According to MACE-MPA-0 (machine-learned potential), a neutral Zr vacancy in HfZrS3Te (space group P-3m1) (36-atom cell, from the pure elements) (remark: doubtful: it includes the strain energy of another functional's geometry) has a formation energy of 4.74 eV.